Q: What does PBEsol give for InAlGa4Ni6 (I4/mmm)?
A: The lowest ω_opt(Γ) (< 0 if imaginary) is 60.23 cm⁻¹.